BiMn2SnO6 [P1] was studied in r2SCAN+U, where its maximum spin moment within an atomic sphere equals 4.12 μ_B.
CrO(SeO4) [P-1] was studied in DFT (r2SCAN), where its maximum spin moment within an atomic sphere equals 2.01 μ_B.
CsTlPuO4 [Imma] was studied in r2SCAN+U, where its maximum spin moment within an atomic sphere equals 1.90 μ_B and its energy change from the most favourable altermagnetic order to the most favourable competing order equals -35 meV per magnetic atom.
Within DFT (r2SCAN), MnUSe3 [Cmcm] is found to have a maximum spin moment within an atomic sphere of 4.29 μ_B, an avg. spin splitting (VBM − 1 eV to VBM) of 0.021 eV, an average spin splitting within 1 eV above the conduction band minimum of 0.007 eV and an energy change from the most favourable altermagnetic order to the most favourable competing order of 0.6 meV per magnetic atom.